Y2SSe2 in P-6m2, (11-20) surface, 6.6 Å film; PBE; E_surf 0.7 J/m2
fcc Ni (001) surface, 7.0 Å film; vdW-DF-cx (remark: doubtful: it includes the strain energy of another functional's geometry); E_surf 2.7 J/m2; vs measured: Ni (Fm-3m): mean surface energy 2.28 J/m²
indium gallium aluminum antimonide InGaAlSb₃ in Cm, (010) facet, 13.3 Å film; MACE-MPA-0 (machine-learned potential); E_surf 0.4 J/m2
HgZnF4 in Cmmm, (100) surface, 10.5 Å film; PET-MAD-S 1.6 (machine-learned potential); E_surf 0.4 J/m2
zirconium hafnium nitride ZrHfN₂ in P4/mmm, (110) facet, 6.8 Å film; PBE (remark: doubtful: it includes the strain energy of another functional's geometry); E_surf 1.4 J/m2
Na-Cd compound NaCd in Pmmn, (010) facet, 10.5 Å film; PBEsol; E_surf 0.3 J/m2
indium aluminum antimonide In₂AlSb₃ in P3m1, (112̄0) facet, 6.7 Å film; PBE (remark: doubtful: it includes the strain energy of another functional's geometry); E_surf 0.4 J/m2
CdHgSSe (112̄0) surface in R3m, 6.3 Å film; MACE-MPA-0 (machine-learned potential); E_surf 0.2 J/m2
fcc Li (001) surface, 19.4 Å film; WC (remark: doubtful: it includes the strain energy of another functional's geometry); E_surf 0.5 J/m2
chalcopyrite CuGaTe₂ (110) surface, 4.2 Å film; r2SCAN; E_surf 0.3 J/m2
face-centered cubic Cu (001) surface, 7.3 Å film; PBEsol+D3(BJ) (remark: doubtful: it includes the strain energy of another functional's geometry); E_surf 3.0 J/m2; vs measured: Cu (Fm-3m): mean surface energy 1.67 J/m² (near melting point)
L10 NiFe (101) surface in P4/mmm, 8.2 Å film; revPBE (remark: doubtful: it includes the strain energy of another functional's geometry); E_surf 2.0 J/m2
cubic TiS2 in Fd-3m, (001) surface, 12.0 Å film; PET-OMat-S+D3(BJ) (machine-learned potential); E_surf 0.7 J/m2
B₂PSb (112̄0) surface in P3m1, 8.7 Å film; r2SCAN (remark: doubtful: it includes the strain energy of another functional's geometry); E_surf 0.9 J/m2
Sr-Ag-Au-Bi compound Sr₂AgAuBi₂ in P6̄m2, (112̄0) facet, 9.8 Å film; PBE+D3(BJ) (remark: doubtful: it includes the strain energy of another functional's geometry); E_surf 0.9 J/m2
α-cristobalite SiO2 in P41212, (001) surface, 5.2 Å film; LDA; E_surf 2.4 J/m2; vs measured: SiO2 (amorphous): mean surface energy 0.27 J/m² (surface enthalpy)
θ-Al₂O₃ (001) surface in C2/m, 16.5 Å film; PBE; E_surf 1.4 J/m2; vs measured: Al2O3 (phase not stated): mean surface energy 0.905 J/m² (polycrystal)
MgSn2O3 in P21/m, (010) surface, 6.0 Å film; PBE; E_surf 0.6 J/m2
tantalum niobium carbide Ta₂NbC₃ in I4/mmm, (110) facet, 8.9 Å film; PBE (remark: doubtful: it includes the strain energy of another functional's geometry); E_surf 1.5 J/m2
Ge₄Si₃C (112̄0) surface in P3m1, 5.7 Å film; PW91 (remark: doubtful: it includes the strain energy of another functional's geometry); E_surf 0.8 J/m2
zinc-blende GaBi (110) surface, 9.0 Å film; PBE (remark: doubtful: it includes the strain energy of another functional's geometry); E_surf 0.3 J/m2
Ti₄CN (100) surface in C2/m, 4.5 Å film; MACE-MPA-0 (machine-learned potential); E_surf 2.0 J/m2
MgCdTe2 in P3m1, (11-20) surface, 6.9 Å film; LDA (remark: doubtful: it includes the strain energy of another functional's geometry); E_surf 0.4 J/m2
GeTiO4 in Cmmm, (100) surface, 9.6 Å film; rigid-ion Morse (force field); E_surf 1.9 J/m2